Simulation summary

1. m-ZrO2 (001) slab in vacuum (P21/c, 8 cation layers), H2O coverage of 2 per 27 Å² on each side: one-shot HSE06 on r²SCAN+rVV10 orbitals and geometries (remark: not checked against measurements; sensitive to the arrangement of H) change in ionisation energy from the bare film (from the bulk band edge, mean of both faces) -1.20 eV
2. polar o-phase (Pca21) Hf0.5Zr0.5O2 (011) film with 4 layers of metal ions and vacuum on both sides, c-axis polarization, alternating hafnium and zirconium planes, uptake of 3 H2O per face, negative face gaining 1 H⁺ from the positive face, both per 37 Å² cell: one-shot HSE06 on r²SCAN+rVV10 orbitals and geometries (remark: not checked against measurements; sensitive to the arrangement of H) change in ionisation energy from the bare film (from the bulk band edge, mean of both faces) -0.06 eV
3. polar o-phase (Pca21) HfO2 (111) film with 5 layers of metal ions and vacuum on both sides, polar axis ∥ c, biaxial strain ε = +3%, 1 × (OH⁻ on the +P face, H⁺ on the −P face) added per 48 Å² surface cell: one-shot HSE06 on r²SCAN+rVV10 orbitals and geometries (remark: not checked against measurements; sensitive to the arrangement of H) change in ionisation energy from the bare film (from the bulk band edge, mean of both faces) -0.46 eV
4. unsupported 6-cation-layer slab model of the rutile (P42/mnm) TiO2 (100) surface, 2×2 in-plane cell, uptake of 1 NH3 per face per 54 Å²: one-shot HSE06 on r²SCAN+rVV10 orbitals and geometries (remark: not checked against measurements; sensitive to the arrangement of H) change in ionisation energy from the bare film (from the bulk band edge, mean of both faces) -1.21 eV
5. freestanding Al2O3 thin film with (001) surfaces and 6 cation layers derived from the bulk θ structure (C2/m), 1 H2O adsorbed per side per 34 Å², (2×1) surface unit cell, indices of the 11.8 × 2.9 × 5.6 Å bulk cell: one-shot HSE06 on r²SCAN+rVV10 orbitals and geometries (remark: not checked against measurements; sensitive to the arrangement of H) change in ionisation energy from the bare film (from the bulk band edge, mean of both faces) -1.16 eV
6. a free-standing (-201) film of 6 cation layers cut from β (C2/m) Ga2O3, indexed on a 12.2 × 3.0 × 5.8 Å cell, 2×1 cell, with 6 H2O taken up on each face per 45 Å² cell: one-shot HSE06 on r²SCAN+rVV10 orbitals and geometries (remark: not checked against measurements; some molecules are loosely bound and turn easily; sensitive to the arrangement of H) change in ionisation energy from the bare film (from the bulk band edge, mean of both faces) -1.27 eV